Simulation summary

formula; symmetry; system; method; remark; result
tetragonal magnesium difluoride; -; germanium at the magnesium position; DD-RSH-CAM; -; "0–0 transition energy for hole capture starting from charge state -1 11.90 eV; structural relaxation energy after a defect of charge -1 captures a hole 2.26 eV; average vibrational quantum for hole capture by a center of charge -1 45 meV; lower bound on the HR factor for hole capture at charge -1 50.0; classical hole capture barrier (q = -1) 10.29 eV; peak emission energy E_em for hole capture at charge -1 (if radiative) 9.64 eV"
amorphous ternary oxide containing indium and gallium in a mole ratio of 1 to 1; -; "O atom (neighbours Ga at 2.06 Å (which has 4 O), In at 2.12 Å (6 O), In at 2.27 Å (5 O), In at 2.29 Å (7 O); 3.04 Å from the defect) at an O vacancy (charge +1; the missing O was bonded to 1 In and 2 Ga; nearest metals Ga at 1.7 Å, Ga at 1.8 Å, In at 2.5 Å, In at 3.5 Å and In at 3.8 Å)"; HSE06 on r²SCAN geometries; "not checked against measurements; a learned potential made the glass; this form is never the stable one in HSE06"; "oxygen-17 isotropic hyperfine coupling (HFC) -44.0 MHz; ¹⁷O hyperfine coupling A_xx (smallest-magnitude principal value) -34.0 MHz; intermediate-magnitude ¹⁷O A-tensor principal component -34.1 MHz; principal ¹⁷O HFCC (largest in magnitude) -64.0 MHz"
the aqueous equilibrium [Al(OH)2(H2O)3]⁺ ⇌ [Al(OH)3(H2O)2] + H⁺; -; -; ωB97M-V/C-PCM//B3LYP-D4 with no outer waters and a literature proton hydration energy; the same calculation in ωB97M-V/SMD missed its lab check; negative base-10 logarithm of the acid dissociation constant at 25 °C -1.6
otherwise hydrogen-covered (000-1) face of 4H-SiC with bilayer steps; -; reaction SiCl4(g) → SiCl3* + Cl* (dissociative adsorption) at two neighbouring atoms of a step's edge (bare Si and bare Si), A = 2.62 nm² per surface cell; rev-vdW-DF2//r²SCAN+rVV10; "r2SCAN+rVV10 missed its lab check on barriers; a spin crossing wasn't calculated; its electronic state is in doubt"; "activation energy from the adsorbed state 0.23 eV; barrier for the reverse reaction 2.91 eV; energetic span δE, max(E_j − E_i) with state j after state i 0.23 eV"
amorphous SiO2 with 4.1 OH per 100 Å² of surface; -; "tricarbonyl(trimethylenemethane)ruthenium adsorbed on a full inhibitor layer of methanesulfonic acid (bound by MeSO3H + OH* → CH3SO3* + H2O; 3.4 per nm²), less one molecule per cell,, supercell area 1.45 nm², p_gas = 10 Pa"; transition-state theory on rev-vdW-DF2//r²SCAN+rVV10; "not checked against measurements; one patch of a glass that a learned potential made; the slab has a lower form; with estimated vibrations"; base-10 logarithm of the equilibrium fractional coverage of the intact adsorbate at 250 °C, without reactions -7.2
F on O's site in amorphous InGaZnO4 of low density (5.24 g/cm³); -; at an O site originally bonded to Ga at 1.86 Å, Ga at 1.90 Å, Zn at 2.03 Å, Zn at 2.27 Å; HSE06 (relaxed in HSE06); "a learned potential made the glass; not checked against measurements; one site in one model; the ion has left its site, so it's more like an interstitial near a neutral vacancy"; (+1/−1) charge transition level below the CBM -0.32 eV
reaction Ir(C2H4)2(acac)* → Ir(C2H4)(acac)* + C2H4* on Ir(111); -; acac: acetylacetonate; optB88-vdW//rev-vdW-DF2; this method puts whole depositions too far uphill; ΔE_rxn (species adsorbed separately) -0.67 eV
bare Mo(110); -; "C atom (in C12H11Mo; bonded to H and 2 C, and to 2 Mo of the surface) of reacted Mo(C6H6)2 (split into C12H11Mo (on Mo) and H (on Mo)), coverage 0.89 per nm²"; r²SCAN on r²SCAN+rVV10 geometries; other products may be lower; "net Bader charge of the carbon atom in the ground state -0.31 e; Bader charge on C in the core-hole state, including the charge of the hole -1.28 e; Bader electrons gained by the adsorbate upon core-hole creation (overestimates the charge transfer) 0.88"
Si0.5Ge0.5(100)(2×1) at 1 ML H coverage (one H on each dimer atom); -; methylsilane adsorbed, A = 1.22 nm² per cell; r²SCAN+rVV10; "not checked against measurements; one random arrangement of the alloy"; E_ads of the molecule (negative = bound) -0.25 eV
L12 Zr3Al; -; -; r²SCAN + spin-orbit coupling; not checked against measurements; "spin-summed Fermi surface area 20.9 Å⁻²; mean Fermi velocity v_F 4.15 ×10⁵ m/s; DOS at E_F 0.676 states/(eV atom)"
amorphous Al2O3 with 7.2 OH per 100 Å² of surface; -; "reaction O-H* + WF6 → O-WF5* + HF at a full inhibitor layer of bis(dimethylamino)dimethylsilane (bound by SiMe2(NMe2)2 + H* → SiC4H12N* + C2H7N; 1.8 per nm²), A = 1.11 nm² per cell"; optB88-vdW//r²SCAN+rVV10; "not checked against measurements; one patch of a glass that a learned potential made; the slab has a lower form; the top may be a constrained point on the way into the layer"; "energy of the transition state with respect to the separated reactants 0.07 eV; shift of the transition-state energy by the inhibitor, inhibited less uninhibited surface, each at its best site 0.70 eV"
antipolar Pbca HfO2 (100) slab in vacuum (6 cation layers); -; indexing cell 10.0 × 5.2 × 5.0 Å, biaxial strain: +1.5%, adsorbates: none; r²SCAN+rVV10; "not checked against measurements; it may have no barrier to the lower form; only metastable"; "average cation Bader charge in cation layer 1 from the surface (averaged over both surfaces) 2.57 e; average cation Bader charge in cation layer 2 from the surface (averaged over both surfaces) 2.65 e; average cation Bader charge in cation layer 3 from the surface (averaged over both surfaces) 2.66 e"
outward migration of atomic carbon at the silicon-terminated (111) surface of NiSi2; -; 2.0 C atoms/nm², from the most stable subsurface site within 2.58 Å of the surface to the most stable surface site; rev-vdW-DF2; not checked against measurements; "overall barrier height excluding zero-point energy 0.34 eV; ZPE(TS) − ZPE(IS) -0.02 eV; ν_0(300 °C) 5.7e+12 s⁻¹"
Ga-substituted SiGe (F-43m, 3.7% Ga occupancy on the Si site, 8.7×10²⁰ cm⁻³); -; neutral dopants arranged periodically in an ordered alloy, fixed undoped r2SCAN cell, without spin-orbit interaction; LAK on r²SCAN geometries; not checked against measurements; "valence band maximum minus Fermi energy for the pristine crystal with an equal number of holes in the rigid-band picture 0.321 eV; rigid-band density of states at the Fermi level of the undoped host at the same hole concentration 4.4e+21 per eV per cm³"
the reaction C2H2* → CHC* + H* on Al/Co-terminated CoAl(110); -; -; rev-vdW-DF2; this method missed its lab check; "activation barrier relative to the adsorbed reactant 1.17 eV; TS energy vs. gas-phase reactant -1.89 eV"
non-crystalline In–Ga–Zn oxide with [In]:[Ga]:[Zn] = 3:1:2; -; O atom (bonded to 1 In, 1 Ga and 2 Zn at 1.87 to 2.20 Å) (the higher in coupling of 2 such), quenched, defect-free, sample ID 6; r²SCAN with semicore states; "such values missed their lab check; a learned potential made the glass"; NQCC C_Q for ¹⁷O 1.97 MHz
polar orthorhombic (Pca21) Hf0.5Zr0.5O2 with Ca on 6.25% of the cation sites and compensating vacancies on 3.12% of the O sites; -; (111) film at -2% biaxial strain, one quasi-random Hf15Zr15Ca2O62 cell, single domain, axis 1 the long one and 3 along the polarization as counted from fluorite; DFT-r2SCAN; not checked against measurements; "piezoelectric stress coefficient e33 -1.54 C m⁻²; piezoelectric stress coefficient e31 -0.72 C m⁻²; piezoelectric stress coefficient e32 -1.87 C m⁻²; piezoelectric stress coefficient e15 -0.22 C m⁻²; piezoelectric stress coefficient e24 0.63 C m⁻²"
individual Bi atom on a free-standing 1H-MoS2 membrane with a defect cut from its upper face by removing one Mo and three S atoms bonded to it; -; adatom binding site reached from the lower side; r²SCAN+rVV10; -; "Bader partial charge of bismuth 0.58 e; atomic moment of bismuth by Hirshfeld analysis 0.07 μB; net spin moment 1 μB; shortest Bi-Mo distance 2.85 angstrom"
β-Ga2O3 (C2/m) with substitutional Ce_Ga at a concentration of 3.2×10²¹ cm⁻³ (8.33% of Ga sites); -; periodically repeated neutral dopants, site with 6 O neighbors, r2SCAN lattice constants of the pristine host, no SOC; TASK on r²SCAN geometries; "not checked against measurements; dopant states pin the Fermi level, so the carrier count is an estimate; the valence band edge is ill-defined"; "mean energy of the second-lowest majority-spin Ce f level in the conduction band (above the valence band edge) 5.90 eV; bottom of the second-lowest majority-spin Ce f level in the conduction band (above the valence band edge) 5.55 eV; top of the second-lowest majority-spin Ce f level in the conduction band (above the valence band edge) 6.18 eV; filling of the second-lowest majority-spin Ce f level in the conduction band 0.0 %; share on Ce of the second-lowest majority-spin Ce f level in the conduction band 95 %"
cubic yttrium sesquioxide; Ia-3, #206; aluminum at the yttrium position, substitutional site 8a, coordination number 6 with O ligands, mean bond length at the site 2.28 Å; r²SCAN with HSE06 band edges + a polaron self-interaction correction; such peaks were too low in GaN; free-to-bound emission peak (radiative electron capture, initial q = +1) 3.23 eV
the aqueous cleavage of the Si-O bond of Si(OH)3-OH by H2F3⁻; -; 3 further explicit waters, etchant at 1 mol/L, associative path; PBE0-D3(BJ)/SMD//B3LYP-D4; this method missed its lab check; "ΔG(separated reactants → reactant complex) at 25 °C 9.1 kJ mol⁻¹; ΔG at 25 °C from the separated reactants to the first transition state (Si–F bond formation with hydrogen transfer) 54.4 kJ mol⁻¹; ΔG_IM relative to the sum of the isolated reactants (adduct intermediate, T = 25 °C) 22.3 kJ mol⁻¹; Gibbs free energy of TS2 (Si–O bond cleavage) relative to the separated reactants at 25 °C 29.2 kJ mol⁻¹; Gibbs free energy of the product complex relative to the separated reactants at 25 °C -12.8 kJ mol⁻¹"
gas-phase dissociation AlH(OtBu) → Al(OtBu) + H; -; -; CCSD(T)//ωB97X-D3(BJ); not checked against measurements; BDE(0 K) 1.41 eV
the reaction Ru(dmbd)(CO)* → Ru(dmbd)* + CO* on Ru(0001); -; dmbd: 2,3-dimethylbutadiene; RPBE//rev-vdW-DF2; the top lies below the separated reactants or products; activation barrier relative to the adsorbed reactant -0.20 eV
Si(100)-(2×1):H with one H per dimer atom; -; "reaction PH2(tBu) → PH2* + tBu* (opening one of the surface's Si-Si bonds; PH2(tBu) = (tert-butyl)phosphine), A = 1.18 nm² per cell"; rev-vdW-DF2//r²SCAN+rVV10; r2SCAN+rVV10 missed its lab check on barriers; "activation barrier from the adsorbed state 2.06 eV; energy of the transition state with respect to the separated reactants 1.72 eV"